DFT results

According to r2SCAN ΔSCF, an O atom (neighbours Ga at 1.93 Å (which has 4 O), In at 2.16 Å (5 O), In at 2.17 Å (6 O), In at 2.34 Å (6 O); 2.5 Å from the defect) at an O vacancy (charge 0; the missing O was bonded to 3 In and 1 Ga; nearest metals In at 1.8 Å, In at 2.0 Å, In at 2.2 Å, Ga at 2.4 Å and Ga at 3.3 Å) in amorphous InGaZnO4 (remark: not checked against measurements; a learned potential made the glass) has an E_B(O 1s) − ⟨E_B(O 1s, defect-free film)⟩ of 0.10 eV.